DFT results

Task: estimate the r²SCAN+rVV10 result for Nd-substituted polar orthorhombic HfO2 with Nd on 6.25% of cation sites and 1.56% of the O sites vacant to compensate it (epitaxially strained to the (001) plane of the polar phase at -2% biaxial strain, in its own lowest-energy orientation, single Hf30Nd2O63 SQS).
Answer: effective coordination number around Nd 6.4, average bond length lav of Nd 2.343 Å, effective coordination number around Hf 6.6, average bond length lav of Hf 2.127 Å, effective coordination number around O 3.3 and average bond length lav of O 2.132 Å